Ga4SeS3, sheet; WC (remark: doubtful: it includes the strain energy of another functional's geometry); alloy formation energy referenced to the corresponding GaSe and GaS sheets 5.446 meV/atom
Ga3Se2S, sheet; SCAN (remark: doubtful: it includes the strain energy of another functional's geometry); alloy formation energy referenced to the corresponding GaSe and GaS sheets 1.371 meV/atom